Simulation summary

compound  space group  functional  remark  result
titanium disulfide  P6₃/mmc  vdW-DF2  doubtful: the gap is so narrow that the bands may be crossed or inverted  calculated direct band gap 0.734 eV
LaLi₂BiS₄  P2/m  MACE-MPA-0 (machine-learned potential)  -  average volume per atom 22.5 Å3/atom
CdCu₄S₅  I4̄  r²SCAN  -  average volume per atom 18.6 Å3/atom
LaCe2SnO  P4/mmm  GGA-PBEsol  -  incompressibility 81 GPa